Calculated properties

1. iridium(III) bromide (IrBr₃) (space group C2/m): rev-vdW-DF2 (remark: not checked against measurements; has imaginary modes) harmonic formation free energy at 200 °C relative to solid Ir and gaseous Br₂ at 1 bar -0.178 eV atom⁻¹, harmonic formation free energy at 300 °C relative to solid Ir and gaseous Br₂ at 1 bar -0.115 eV atom⁻¹, harmonic formation free energy at 400 °C relative to solid Ir and gaseous Br₂ at 1 bar -0.053 eV atom⁻¹
2. Sc5Cl8 (space group C2/m): r2SCAN+rVV10//rev-vdW-DF2 (remark: not checked against measurements; has imaginary modes; open d shells are described poorly without a U; counts from a magnetic state of an element, which rev-vdW-DF2 finds nonmagnetic) harmonic formation free energy at 200 °C relative to solid Sc and gaseous Cl₂ at 1 bar -1.879 eV atom⁻¹, harmonic formation free energy at 300 °C relative to solid Sc and gaseous Cl₂ at 1 bar -1.830 eV atom⁻¹, harmonic formation free energy at 400 °C relative to solid Sc and gaseous Cl₂ at 1 bar -1.781 eV atom⁻¹